MnCu (P4/mmm) / r²SCAN+DMFT at 600 K with a fixed double counting / resistivity's change with a tenth of the assumed scattering rate: 5 % / paramagnet's power factor at 600 K by DMFT: 2.2 μW/(cm K²) / electrons' thermal conductivity at 600 K by DMFT: 10.97 W/(m K)
Na2LiTiF6 (P21/c) / r²SCAN+U, with HSE06's ε∞ / highest vibration at Γ, with the longitudinal shift: 623 cm⁻¹ / static birefringence: 0.442
orthorhombic TiNiSi (No. 62) / r2SCAN meta-GGA / width of the hyperbolic range of photon energy: 0.00 eV / chroma C*: 2 / lightness L*: 78 / redness a*: -1 / yellowness b*: 2 / share of sunlight that a flat surface absorbs: 44 %
wurtzite beryllium selenide / r2SCAN meta-GGA / shear modulus: 56 GPa / Young's modulus: 136 GPa
ZrNbGa (No. 139) / r2SCAN meta-GGA / net magnetic moment: 0.0 μB per atom
ScNiIrSi3 (No. 139) / the Boltzmann equation for a metal (on r²SCAN's electron-phonon coupling, with PBEsol's spin-orbit correction) / mean free path of electrons at 300 K in r2SCAN, with any correction for spin-orbit coupling: 4.0 nm / phonon-limited resistivity at 300 K: 48.60 μΩ cm / resistivity at 300 K of a square wire 8 nm wide in r2SCAN, with any correction for spin-orbit coupling: 56.2 μΩ cm / Drude lifetime of the electrons at 300 K in r2SCAN, with any correction for spin-orbit coupling: 8.0 fs / ratio of the highest to the lowest resistivity by direction in r2SCAN, with any correction for spin-orbit coupling: 1.92 / phonon-limited resistivity at 300 K along the best direction in r2SCAN, with any correction for spin-orbit coupling: 40.82 μΩ cm
Bi3AsSe3 (P21/m) / strained cells' stresses (r²SCAN) / longitudinal modulus, as AMSET was given it: 38 GPa
BaTe2 (I4/mcm) / HSE06 hybrid DFT / net magnetic moment: 0.0 μB per atom
thorium tritelluride (No. 11), (0 0 1) slab / r²SCAN+rVV10 / ionization potential: 5.8 eV
MgSnAsP (No. 24), (1 0 2) slab / r2SCAN meta-GGA / ionization potential: 5.4 eV
ScCu2 (No. 74) / isotropic Eliashberg theory in r²SCAN / superconducting temperature by isotropic Eliashberg theory in r2SCAN, with any correction for spin-orbit coupling: 1.3 K
ScTaB4 (No. 71), (0 1 1) slab / r2SCAN meta-GGA / surface energy: 2.9 J/m²
Ta2Ru (No. 139) / DFT (PBEsol) / calculated band gap: 0.0 eV
GdMnGe2O7 (No. 67) / Boltzmann equation in r²SCAN+U / share of the lattice thermal conductivity that is tunnelling between modes at 300 K by the Boltzmann equation in r2SCAN+U: 4.97 % / mean width of the phonons, as a share of their frequency, at 300 K by the Boltzmann equation in r2SCAN+U: 1.30 %
Hf2ZrC2 (No. 12) / r2SCAN meta-GGA / net magnetic moment: 0.0 μB per atom
BaGdO2 (No. 166) / r2SCAN meta-GGA / bulk modulus: 104 GPa